{"formula": "a-InGaZnO4 (low density, 4.75 g/cc)", "case": "O atom (bonded to 2 Ga and 1 Zn; 3.84 Å from the defect) at interstitial H (charge +1; as a hydroxyl; nearest metals Zn at 2.6 Å, Zn at 2.6 Å and In at 3.1 Å)", "xc": "r²SCAN", "remark": "not checked against measurements; a learned potential made the glass; without the cell's charged background, about 0.2 eV higher per unit of positive charge; with the core hole its sign may differ", "initial-state O 1s binding energy relative to the average for oxygen in the defect-free film [eV]": 0.29, "O 1s binding energy shift without final-state effects, relative to the same atom in the absence of the defect [eV]": 0.20}